Computed values

monoclinic Cu₄Ta₃NbO₁₂ [C2, no. 5] | DFT-PBEsol (remark: doubtful) | CBM effective mass 1.72 m₀
ZnHgSnGeP4 [I-4] | SG4 | CBM effective mass 0.05 m₀
orthorhombic Ba₂CaS₃ [Immm, no. 71] | DFT-r2SCAN (remark: doubtful) | CBM effective mass 0.44 m₀
tetragonal ZnSc₂SnN₄ [I-4, no. 82] | HISS | CBM effective mass 0.52 m₀
rhombohedral HgAl₄As₄Se [R3m, no. 160] | SCAN+rVV10 | CBM effective mass 0.12 m₀
Be2SnSiP4 [I-4] | DFT-PBEsol | CBM effective mass 0.32 m₀
tetragonal ScNaTe₂ [P-42₁m, no. 113] | DFT-r2SCAN | CBM effective mass 0.69 m₀
tetragonal CsRbCdZrO₄ [I-4, no. 82] | DFT (LDA) | CBM effective mass 0.50 m₀
orthorhombic BaYAgSTeSe [Cmc2₁, no. 36] | DFT-r2SCAN | CBM effective mass 0.53 m₀
rhombohedral In₆AlAs₆P [R3m, no. 160] | DFT-r2SCAN | CBM effective mass 0.03 m₀
cubic MgK₂ZnF₆ [Fm-3m, no. 225] | DFT-r2SCAN | CBM effective mass 0.53 m₀
AgGaSe2O8 [C2/m] | DFT-r2SCAN | CBM effective mass 0.42 m₀
monoclinic Y₂H₂O₂SeS [Pm, no. 6] | DFT-PBEsol | CBM effective mass 1.52 m₀
Li2GaBSe4 [I-4] | DFT-PBEsol | CBM effective mass 0.46 m₀
rhombohedral Ga₃ScO₆ [R-3, no. 148] | r²SCAN+D3(BJ) | CBM effective mass 0.30 m₀
rhombohedral Sn₄SSe₂Te [R3m, no. 160] | DFT-r2SCAN (remark: doubtful: the gap is so narrow that the bands may be inverted) | CBM effective mass 0.15 m₀